Simulation summary

| compound | symmetry | theory | remark | result |
|---|---|---|---|---|
| tetragonal Pb₂SnGeP₄ | I4̄ | PBEsol | doubtful: the cell is unstable against strain in DFT | second-order elastic constant C11 111.4 GPa; second-order elastic constant C12 60.14 GPa; second-order elastic constant C13 35.17 GPa; second-order elastic constant C33 33.98 GPa; second-order elastic constant C44 14.71 GPa |
| trigonal CaBe₅As₄ | P3̄m1 | PBEsol | doubtful: the cell is unstable against strain in DFT | second-order elastic constant C11 155.7 GPa; second-order elastic constant C12 61.30 GPa; second-order elastic constant C13 31.43 GPa; second-order elastic constant C33 186.2 GPa; second-order elastic constant C44 -12.94 GPa |
| trigonal In₂CH₂ | P3̄m1 | PET-MAD-S 1.6 (machine-learned potential) | - | second-order elastic constant C11 113.4 GPa; second-order elastic constant C12 32.63 GPa; second-order elastic constant C13 5.10 GPa; second-order elastic constant C33 11.84 GPa; second-order elastic constant C44 -1.22 GPa |
| hexagonal La₂Ni₃Sn | P6̄m2 | SevenNet-l3i5 (machine-learned potential) | - | second-order elastic constant C11 98.80 GPa; second-order elastic constant C12 102.6 GPa; second-order elastic constant C13 68.18 GPa; second-order elastic constant C33 90.59 GPa; second-order elastic constant C44 15.25 GPa |
| cubic ScLaAgCu | F4̄3m | PET-OMat-S (machine-learned potential) | - | second-order elastic constant C11 83.54 GPa; second-order elastic constant C12 54.39 GPa; second-order elastic constant C44 -9.55 GPa |
| tetragonal Al₅N₄Sb | I4̄m2 | PET-OMat-S (machine-learned potential) | - | second-order elastic constant C11 225.1 GPa; second-order elastic constant C12 50.12 GPa; second-order elastic constant C13 78.52 GPa; second-order elastic constant C33 145.4 GPa; second-order elastic constant C44 -0.04 GPa |
| tetragonal NaLi₂SeCl | I4mm | vdW-DF2 | doubtful: the cell is unstable against strain in DFT | second-order elastic constant C11 51.48 GPa; second-order elastic constant C12 3.52 GPa; second-order elastic constant C13 5.22 GPa; second-order elastic constant C33 25.12 GPa; second-order elastic constant C44 -8.38 GPa |
| tetragonal Ba₂CdWO₆ | I4/m | SevenNet-l3i5 (machine-learned potential) | - | second-order elastic constant C11 174.8 GPa; second-order elastic constant C12 77.92 GPa; second-order elastic constant C13 88.56 GPa; second-order elastic constant C33 181.7 GPa; second-order elastic constant C44 -198.7 GPa |